Simulation summary

Gd2MgO2Se2 in P42/nmc; r2SCAN with spin–orbit coupling; orbital moments (spins along c, Gd): 0.018 μB; orbital moments (spins along a, Gd): 0.015 μB
InAsO4·H2O in P-1, at 300 K; r2SCAN; lattice thermal conductivity (a): 4.7 W/(m K); lattice thermal conductivity (b): 5.7 W/(m K); lattice thermal conductivity (c): 5.2 W/(m K)